Calculated properties

A C atom (bonded to 3 H and Si; one of 3 alike) of intact adsorbed SiMe3(OH) on amorphous HfO₂ with 6.7 OH groups/nm² (surface coverage 0.84 nm⁻²) was studied in r²SCAN+rVV10 (remark: one small patch, and a learned potential made the glass), where its bond length C-H equals 1.09 Å, its bond length C-Si equals 1.87 Å and its height above the adsorbate-free surface's top heavy atom equals -0.8 Å.